gas-phase reaction Ge(NiPr2)4 → Ge(NiPr2)3 + NiPr2 / a collision-limit estimate on ωB97M(2)//PBE0-D3(BJ) (remark: not checked against measurements) / log10 of an upper bound on the high-pressure rate constant in s⁻¹ (200 °C): -3.7 / log10 of an upper bound on the high-pressure rate constant in s⁻¹ (300 °C): 0.7 / log10 of an upper bound on the high-pressure rate constant in s⁻¹ (400 °C): 3.7